- cerium hexaboride (space group Pm-3m), +1% [111] uniaxial strain, lateral dimensions fixed: DFT-PBE mean distance to the closest neighbouring atom 1.840 Å, shortest Ce–neighbor distance in the first coordination shell 3.025 Å, maximum first-shell bond length around cerium 3.056 Å
- ordered Sc1.5Al0.5YN3 (space group C2/m): PET-MAD-S 1.6 (machine-learned potential) G_VRH 132.2 GPa, E_Hill 318.1 GPa
- ordered W0.75Mo0.25S0.5Te1.5 (space group Pm), uniaxially strained by -1.2% along [100]: rev-vdW-DF2 calculated energy gap 0.00 eV
- ordered Mg0.5Zn0.5O (space group Pmn21), uniaxially strained by +2% along [010]: rigid-ion Morse (force field) strain energy per atom 0.345 meV per atom, uniaxial stress (tension positive) 0.498 GPa